Formula  System  Method  Remark  Result
non-crystalline In–Ga–Zn oxide with [In]:[Ga]:[Zn] = 2:1:2  O atom (bonded to 3 In and 1 Ga; 3.11 Å from the defect) at an O vacancy (charge 0; the missing O was bonded to 1 In, 1 Ga and 2 Zn; nearest metals Zn at 1.6 Å, Ga at 1.8 Å, Zn at 1.8 Å, In at 2.9 Å and Zn at 3.4 Å)  HSE06 on r2SCAN geometries  such values missed their lab check; a learned potential made the glass  ¹⁷O C_Q 2.55 MHz
gas-phase reaction Hf(NHMe)(OMe)3 → Hf(OMe)3 + NHMe  -  a collision-limit estimate on r2SCAN-D4//PBE0-D3(BJ)  not checked against measurements  log10(k∞,max/s⁻¹) at 200 °C -20.5; log10(k∞,max/s⁻¹) at 300 °C -13.3; log10(k∞,max/s⁻¹) at 400 °C -8.3
gaseous WMe3⁺  triplet, cation of: trimethyltungsten  ωB97X-D3(BJ)  a ground state's spin is unsure  Hirshfeld charge on W 0.80 e; least positive methyl ligand charge (Hirshfeld) 0.06 e; most positive Hirshfeld charge of an individual coordinated methyl group 0.09 e; W Hirshfeld spin population 1.85; minimum Hirshfeld spin population of an individual coordinated methyl group 0.03; highest spin population of a single coordinated methyl group from Hirshfeld analysis 0.06
Au adatom on Ir(111)  -  transition-state theory on PBEsol with r2SCAN+rVV10's prefactor  the same calculation in r2SCAN+rVV10 missed its lab check on barriers  jump rate per path along the easiest diffusion direction at 25 °C 1.4e+09 s⁻¹; jump rate per path along the easiest diffusion direction at 100 °C 5.5e+09 s⁻¹; jump rate per path along the easiest diffusion direction at 250 °C 2.6e+10 s⁻¹